Crystal & Space group & Functional & Formation energy [eV atom⁻¹] \\
\hline
SmScO$_3$ & Pnma, No. 62 & revPBE+D3 & -3.52 \\